Simulation summary

HSE06 run on AgAuP3 (space group C2/m, monoclinic) finished: computed Eg = 0.7 eV
HSE06 run on Na(O2)2 (space group C2/m) finished: ΔHf = -0.4 eV/atom
r²SCAN run on TaMoC (space group Pca21, orthorhombic) finished: density ρ = 12.26 g cm⁻³, crystal binding energy relative to isolated atoms = 7.50 eV/atom, total density of states (TDOS) at EF = 0.43 per eV per atom
r²SCAN run on Sc2IrGa8 (space group P4/mmm), no spin finished: G-modulus = 40 GPa, Young's modulus = 107 GPa